compound, space group, functional, result, measured
Ni3Co2, I4/mmm, DFT (r2SCAN), density 9.219 g/cm³; mean distance to the nearest neighbour 2.441 Å; mean distance from Ni to its 12 nearest neighbours 2.465 Å, "Co0.4Ni0.6 (alloy, Fm-3m): density = 9 g/cm³ (film, electrodeposited)"
LuYO3, Pnma, DFT-PBEsol, density 7.780 g/cm³; mean distance to the nearest neighbour 2.185 Å; lattice constant a 5.830 Å; lattice constant b 8.228 Å; lattice constant c 5.551 Å; mean distance from Y to its 8 nearest neighbours 2.534 Å, -
Sr3BaPBr5, Imm2, hybrid DFT (HSE06), density 3.865 g/cm³; mean distance to the nearest neighbour 3.101 Å; lattice constant a 4.613 Å; lattice constant b 8.517 Å; lattice constant c 18.17 Å; mean distance from Sr to its 6 nearest neighbours 3.138 Å, -
Ti2MoN3, P4/mmm, DFT (r2SCAN), density 5.578 g/cm³; mean distance to the nearest neighbour 2.022 Å; mean distance from Mo to its 4 nearest neighbours 2.022 Å; mean distance from Ti to its 4 nearest neighbours 2.074 Å, -
Al2SbP, P-4m2, DFT (r2SCAN), density 3.478 g/cm³; mean distance to the nearest neighbour 2.478 Å; mean distance from P to its 4 nearest neighbours 2.431 Å; mean distance from Sb to its 4 nearest neighbours 2.618 Å, -
Rh3PdCr12, Fm-3, DFT (r2SCAN), density 8.873 g/cm³; mean distance to the nearest neighbour 2.282 Å; lattice constant a 9.197 Å; mean distance from Rh to its 12 nearest neighbours 2.559 Å; mean distance from Pd to its 12 nearest neighbours 2.607 Å, -
RhRuLaSiP, C2, DFT (r2SCAN), density 7.728 g/cm³; mean distance to the nearest neighbour 2.533 Å; mean distance from Ru to its 4 nearest neighbours 2.381 Å; mean distance from Rh to its 4 nearest neighbours 2.381 Å, -
Ti3Mn3Cr2, R-3m, DFT-PBEsol, density 7.001 g/cm³; mean distance to the nearest neighbour 2.496 Å; lattice constant a 8.239 Å; lattice constant c 4.992 Å; mean distance from Cr to its 8 nearest neighbours 2.514 Å; mean distance from Mn to its 8 nearest neighbours 2.514 Å, -